Relaxed structures from a DFT study of ZrCp(NMe2)3 adsorbed on θ-TaN(0001), with a full layer of NH in the places of the next N

They can include metastable forms and reference structures, such as a clean host or a free molecule. Learned potentials proposed many of the starting structures, and made any amorphous part.

A slab (C11H35N51Ta48Zr), relaxed in r2SCAN+rVV10 with the first 36 atoms held:
146
Lattice="10.1499 0 0 -5.0749 8.79 0 0 0 35" pbc="T T F"
Ta 0 0 5
Ta 5.075 0 5
Ta 2.537 1.465 5
Ta 7.612 1.465 5
Ta 0 2.93 5
Ta 5.075 2.93 5
Ta -2.537 4.395 5
Ta 2.537 4.395 5
Ta 0 5.86 5
Ta 5.075 5.86 5
Ta -2.537 7.325 5
Ta 2.537 7.325 5
N 3.383 0 6.44
N 8.458 0 6.44
N 0.846 1.465 6.44
N 5.921 1.465 6.44
N -1.692 2.93 6.44
N 3.383 2.93 6.44
N 0.846 4.395 6.44
N 5.921 4.395 6.44
N -1.692 5.86 6.44
N 3.383 5.86 6.44
N -4.229 7.325 6.44
N 0.846 7.325 6.44
Ta 0 0 7.88
Ta 5.075 0 7.88
Ta 2.537 1.465 7.88
Ta 7.612 1.465 7.88
Ta 0 2.93 7.88
Ta 5.075 2.93 7.88
Ta -2.537 4.395 7.88
Ta 2.537 4.395 7.88
Ta 0 5.86 7.88
Ta 5.075 5.86 7.88
Ta -2.537 7.325 7.88
Ta 2.537 7.325 7.88
N 8.458 -0.001 9.313
N 0.845 1.464 9.312
N 5.92 1.464 9.313
N 3.383 2.93 9.312
N 8.458 2.929 9.312
N 0.845 4.395 9.313
N 5.92 4.395 9.312
N -1.691 5.86 9.313
N 3.383 5.86 9.313
N -4.229 7.324 9.313
N 0.846 7.324 9.313
N -1.692 8.789 9.313
Ta 2.536 1.464 10.768
Ta 7.611 1.463 10.77
Ta -0.001 2.928 10.77
Ta 5.073 2.929 10.769
Ta 2.537 4.394 10.77
Ta 7.611 4.394 10.768
Ta 0 5.859 10.771
Ta 5.074 5.859 10.772
Ta -2.538 7.323 10.771
Ta 2.537 7.324 10.77
Ta -0.001 8.788 10.771
Ta 5.074 8.788 10.77
N 0.844 1.466 12.173
N 5.919 1.465 12.176
N 3.381 2.931 12.173
N 8.456 2.927 12.174
N 0.843 4.393 12.176
N 5.919 4.394 12.174
N -1.691 5.859 12.174
N 3.385 5.859 12.177
N -4.228 7.324 12.178
N 0.846 7.324 12.176
N -1.692 8.789 12.174
N 3.383 8.789 12.175
Ta 0 -0.001 13.634
Ta 2.536 1.464 13.628
Ta 7.61 1.461 13.641
Ta -0.005 2.927 13.642
Ta 5.068 2.929 13.637
Ta 2.535 4.396 13.638
Ta 7.611 4.393 13.623
Ta 0 5.859 13.642
Ta 5.075 5.859 13.649
Ta -2.534 7.321 13.643
Ta 2.538 7.322 13.636
Ta -0.001 8.787 13.641
N 3.38 0.011 14.867
N 0.852 1.466 14.868
N 5.918 1.471 14.872
N 3.376 2.929 14.87
N 8.451 2.934 14.869
N 0.845 4.392 14.876
N 5.929 4.388 14.865
N -1.692 5.85 14.868
N 3.381 5.861 14.877
N -4.225 7.333 14.878
N 0.851 7.327 14.874
N 3.386 8.786 14.868
H 3.365 0.062 15.877
H 0.887 1.483 15.879
H 5.921 1.494 15.882
H 3.333 2.939 15.88
H 8.395 2.968 15.88
H 0.844 4.385 15.888
H 6.008 4.352 15.87
H -1.699 5.772 15.879
H 3.361 5.857 15.89
H 0.872 7.331 15.886
H -4.204 7.41 15.886
H 3.408 8.752 15.878
H -1.167 7.409 17.148
H -0.796 1.476 17.193
H 5.424 5.881 17.182
H 7.13 0.609 17.297
H 4.851 3.287 17.419
H 0.477 5.715 17.664
H -2.825 7.26 17.736
C -1.779 7.131 18.018
C 5.344 5.34 18.115
C -0.947 1.959 18.17
H -0.312 2.85 18.184
C 5.029 3.968 18.24
C 6.992 1.106 18.269
H 5.931 1.335 18.378
N 7.805 2.297 18.379
N -1.501 5.772 18.434
C -0.065 5.626 18.619
H -1.546 7.853 18.82
H -0.574 1.271 18.947
H 7.257 0.365 19.042
Zr 7.449 4.206 19.119
H 0.188 4.664 19.07
H 0.329 6.406 19.289
C 5.537 5.864 19.417
C 5.027 3.642 19.617
H 5.8 6.883 19.66
H 4.837 2.668 20.043
C 5.336 4.816 20.346
H 8.158 1.843 21.046
N -1.788 3.926 20.953
H -1.494 5.987 21.23
H 5.416 4.893 21.42
C 8.382 2.689 21.7
C -1.473 5.055 21.802
H -0.782 2.515 22.157
H -0.47 4.955 22.243
H 7.647 2.688 22.522
H -2.183 5.156 22.64

A slab (C11H35N51Ta48Zr), relaxed in r2SCAN+rVV10 with the first 36 atoms held:
146
Lattice="10.1499 0 0 -5.0749 8.79 0 0 0 35" pbc="T T F"
Ta 0 0 5
Ta 5.075 0 5
Ta 2.537 1.465 5
Ta 7.612 1.465 5
Ta 0 2.93 5
Ta 5.075 2.93 5
Ta -2.537 4.395 5
Ta 2.537 4.395 5
Ta 0 5.86 5
Ta 5.075 5.86 5
Ta -2.537 7.325 5
Ta 2.537 7.325 5
N 3.383 0 6.44
N 8.458 0 6.44
N 0.846 1.465 6.44
N 5.921 1.465 6.44
N -1.692 2.93 6.44
N 3.383 2.93 6.44
N 0.846 4.395 6.44
N 5.921 4.395 6.44
N -1.692 5.86 6.44
N 3.383 5.86 6.44
N -4.229 7.325 6.44
N 0.846 7.325 6.44
Ta 0 0 7.88
Ta 5.075 0 7.88
Ta 2.537 1.465 7.88
Ta 7.612 1.465 7.88
Ta 0 2.93 7.88
Ta 5.075 2.93 7.88
Ta -2.537 4.395 7.88
Ta 2.537 4.395 7.88
Ta 0 5.86 7.88
Ta 5.075 5.86 7.88
Ta -2.537 7.325 7.88
Ta 2.537 7.325 7.88
N 8.458 -0.001 9.313
N 0.845 1.464 9.312
N 5.92 1.464 9.313
N 3.383 2.93 9.312
N 8.458 2.929 9.312
N 0.845 4.395 9.313
N 5.92 4.395 9.312
N -1.692 5.86 9.313
N 3.383 5.86 9.313
N -4.229 7.324 9.313
N 0.846 7.324 9.313
N -1.692 8.789 9.313
Ta 2.536 1.463 10.768
Ta 7.611 1.463 10.77
Ta -0.002 2.928 10.77
Ta 5.073 2.929 10.769
Ta 2.536 4.394 10.77
Ta 7.611 4.394 10.768
Ta -0.001 5.859 10.771
Ta 5.074 5.859 10.772
Ta -2.538 7.323 10.771
Ta 2.537 7.324 10.77
Ta -0.001 8.788 10.771
Ta 5.074 8.788 10.77
N 0.844 1.466 12.173
N 5.919 1.465 12.176
N 3.381 2.931 12.173
N 8.456 2.927 12.174
N 0.843 4.393 12.176
N 5.919 4.394 12.174
N -1.691 5.859 12.175
N 3.385 5.859 12.177
N -4.228 7.324 12.178
N 0.845 7.324 12.176
N -1.692 8.789 12.174
N 3.383 8.789 12.175
Ta 2.535 1.464 13.628
Ta 7.61 1.461 13.641
Ta -0.005 2.927 13.642
Ta 5.068 2.929 13.637
Ta 2.535 4.396 13.637
Ta 7.611 4.393 13.624
Ta 0 5.859 13.643
Ta 5.075 5.859 13.649
Ta -2.534 7.321 13.644
Ta 2.538 7.322 13.636
Ta -5.075 8.789 13.635
Ta -0.001 8.787 13.64
N 3.38 0.012 14.867
N 0.852 1.466 14.868
N 5.918 1.471 14.871
N 3.376 2.929 14.869
N 8.451 2.934 14.869
N 0.846 4.392 14.875
N 5.929 4.389 14.866
N -1.692 5.85 14.869
N 3.381 5.861 14.877
N -4.225 7.332 14.878
N 0.851 7.327 14.874
N 3.386 8.786 14.868
H 3.365 0.067 15.876
H 0.886 1.483 15.88
H 5.924 1.495 15.882
H 3.332 2.94 15.88
H 8.396 2.966 15.88
H 0.847 4.38 15.888
H 6.006 4.356 15.872
H -1.703 5.771 15.879
H 3.359 5.856 15.889
H 0.869 7.334 15.886
H -4.203 7.402 15.887
H 3.406 8.751 15.878
H -1.252 7.416 17.146
H -0.811 1.45 17.195
H 5.389 5.869 17.217
H 7.117 0.583 17.295
H 4.832 3.269 17.423
H 0.41 5.722 17.586
H -2.893 7.251 17.775
C -1.84 7.124 18.028
C 5.316 5.316 18.143
C -0.964 1.926 18.175
H -0.322 2.811 18.201
C 6.972 1.084 18.264
C 5.009 3.941 18.252
H 5.911 1.317 18.363
N 7.789 2.272 18.379
N -1.544 5.761 18.419
C -0.102 5.619 18.556
H -1.591 7.836 18.833
H -0.601 1.228 18.948
H 7.226 0.345 19.042
H 0.17 4.652 18.986
Zr 7.433 4.182 19.12
H 0.311 6.392 19.224
C 5.514 5.824 19.451
C 5.017 3.598 19.626
H 5.773 6.842 19.705
H 4.834 2.617 20.041
C 5.324 4.764 20.368
N -1.77 3.917 20.939
H 8.18 1.834 21.044
H -1.471 5.978 21.201
H 5.41 4.828 21.442
C 8.421 2.682 21.688
C -1.436 5.049 21.776
H -0.73 2.51 22.118
H -0.421 4.951 22.193
H 7.709 2.683 22.531
H -2.124 5.152 22.631
